Simulation summary

ScZnO (space group P21/c, No. 14); DFT-r2SCAN; volume 14.0 Å³ per atom
Ge3Se4 (space group C2/m); r2SCAN+rVV10; volume 27.2 Å³ per atom
VAsO3 (space group Pnma); r2SCAN+U; spin polarisation of a current along its best direction 0.00 %; largest altermagnetic splitting 0.00 eV; mean altermagnetic splitting 0.000 eV; lead of the best altermagnetic order over the best other -13.8 meV per magnetic atom
Cr3As (space group Pm-3n, No. 223); DFT-r2SCAN; density 7.31 g/cm³; energy above competing phases 271 meV/atom; cohesive energy 3.26 eV/atom; states at Fermi level 0.59 per eV per atom
PtCu4O5 (space group C2/m, No. 12); r2SCAN+U+rVV10; density 7.66 g/cm³; energy above competing phases 104 meV/atom; states at Fermi level 0.22 per eV per atom
VSr5Sb4 (space group P1, No. 1); DFT-r2SCAN; volume 33.5 Å³ per atom
Nb2Gd2O7 (space group Fd-3m, No. 227); DFT-r2SCAN; density 7.23 g/cm³; energy above competing phases 66 meV/atom; cohesive energy 6.96 eV/atom; states at Fermi level 0.03 per eV per atom
In7Si2 (space group R-3m, No. 166); DFT-r2SCAN; volume 26.8 Å³ per atom
CoMn2Y (space group P-1, No. 2); DFT-r2SCAN; largest atomic moment 3.44 μB; magnetisation 0.00 T; size of the spin polarisation at Fermi level 0.00 %; lead of parallel spins over the best other order -169 meV per magnetic atom
Cr2NiGeO6 (space group Pnma, No. 62); r2SCAN+U; net moment 0.00 μB per atom
AlCo2U2 (space group Immm, No. 71); DFT-r2SCAN; net moment 0.00 μB per atom
TiU2C2 (space group P2/c, No. 13); DFT-r2SCAN; volume 13.9 Å³ per atom